1. In2GeS5 in P1: SCAN electron effective mass m* 0.31 m_0